Simulation summary

Formula  Case  Theory  Remark  Result
α-cristobalite SiO₂(101) with 4.9 Q³ silanols/nm²  C atom (in C10H10O3Sc; bonded to H and 2 C; C-C 1.35 to 1.49 Å) of the adsorbed product of the step O-Sc(C5H5)2* + O3 → O-Sc(C5H5)(C5H5O3)* (earlier: ScCp3 binds at O-H and loses Cp as CpH), areal coverage of 0.61 per square nanometer  r²SCAN ΔSCF on r²SCAN+rVV10 geometries  not checked against measurements; the product may have lower forms  core-level C 1s binding-energy shift (relative to C bonded to H, 2 C and Sc in gaseous ScCp3) -0.51 eV; initial-state part of the C 1s shift (relative to C bonded to H, 2 C and Sc in gaseous ScCp3) 0.04 eV; final-state (screening) part of the C 1s shift (relative to C bonded to H, 2 C and Sc in gaseous ScCp3) -0.55 eV
amorphous Si₃N₄ surface with F and NH densities of 4.3 and 4.3 nm⁻², respectively  C atom (bonded to 2 C and N) of intact adsorbed aniline, areal coverage of 0.86 per square nanometer  r²SCAN ΔSCF on r²SCAN+rVV10 geometries  not checked against measurements; one small patch, and a learned potential made the glass; the surface is metastable, as it has a lower form  C 1s BE shift from C bonded to N and 2 C in aniline vapor -0.09 eV; initial-state part of the C 1s shift (relative to C bonded to N and 2 C in gaseous aniline) 1.06 eV; final-state (screening) part of the C 1s shift (relative to C bonded to N and 2 C in gaseous aniline) -1.15 eV
fluorinated β-phase Ga₂O₃(010) with terminal and bridging F densities of 2.9 and 8.7 per nm²  C atom (in C3H9Si; bonded to 3 H and Si; one of 3 alike) of reacted SiMe3Cl (split into C3H9Si (on F) and Cl (on Ga)), areal coverage of 0.73 per square nanometer  r²SCAN ΔSCF on r²SCAN+rVV10 geometries  not checked against measurements; the surface is metastable, as it has a lower form; other products may be lower  C 1s binding energy shift relative to C bonded to 3 H and one Si in gas-phase SiMe3Cl -0.11 eV; ΔEIS(C 1s) relative to C bonded to 3 H and Si in gaseous SiMe3Cl 0.62 eV; ΔBE_FS(C 1s) vs. C bonded to 3 H and Si in gas-phase (CH3)3SiCl -0.73 eV
Ru(0001)-(2×2) with 0.25 ML of O in hcp sites  C atom (in C4H11NSi; bonded to 3 H and C; 1.7 Å above the adsorbate-free surface's top heavy atom) of reacted SiH3(NEt2) (split into C4H11NSi (on O and Ru) and 2 × H (on Ru)), areal coverage of 0.99 per square nanometer  r²SCAN ΔSCF on r²SCAN+rVV10 geometries  not checked against measurements; other products may be lower  core-level C 1s binding-energy shift (relative to C bonded to 3 H and C in gaseous SiH3(NEt2), after adding the adsorbate-free surface's work function) -0.78 eV; initial-state part of the C 1s shift (relative to C bonded to 3 H and C in gaseous SiH3(NEt2), after adding the adsorbate-free surface's work function) 1.72 eV; final-state (screening) part of the C 1s shift (relative to C bonded to 3 H and C in gaseous SiH3(NEt2), after adding the adsorbate-free surface's work function) -2.50 eV